{"formula": "lone W ad-atom on Ru(0001)", "xc": "r2SCAN+rVV10", "nearest-neighbor Ru distance at the lowest-energy site [Å]": 2.33, "zad − z_top(clean) at the lowest-energy site [Å]": 1.72, "Bader charge at the lowest-energy site [e]": 0.51, "adatom spin moment magnitude (Hirshfeld) at the preferred adsorption site [Bohr magnetons]": 0.00, "relative energy of the hcp site with respect to the fcc site [eV]": -0.500}
{"formula": "a-InZnO (In:Zn = 1:1)", "case": "Zn atom (bonded to 4 O at 1.90 to 2.04 Å), defect-free, quenched sample 1", "xc": "HSE06 on r2SCAN geometries", "remark": "such values missed their lab check; a learned potential made the glass", "QCC C_Q for Zn-67 [MHz]": -26.6}
{"formula": "initially bare InP(110) surface at HCl coverage of 4.1 nm⁻²", "case": "removal of one surface atom as InCl(g), 1.47 nm² cell", "xc": "rev-vdW-DF2//r2SCAN+rVV10", "remark": "not checked against measurements; an upper bound", "E_rem, lowest value among the sites found, any ligands sourced from the surface [eV]": 2.75}
{"formula": "MoOBr2* → MoOBr* + Br* on the Mo/N-terminated β-Mo2N(001) surface", "xc": "optB88-vdW//rev-vdW-DF2", "remark": "the same calculation in rev-vdW-DF2 missed its lab check", "activation energy (Ea) relative to the adsorbed reactant state [eV]": 0.33}